DFT results

## Ag2CdSiS3Se(010) slab [Cm], d_slab = 7.8 Å
HSE results
ionization potential: 6.6 eV

## Cs2RbI3(100) slab [Immm], d_slab = 5.3 Å
r²SCAN results
ionization potential: 5.5 eV